Calculated properties

| compound | space group | theory | formation energy per atom [eV/atom] |
|---|---|---|---|
| Cd2InSbO6 | R3 | GGA-PBEsol | -1.43 |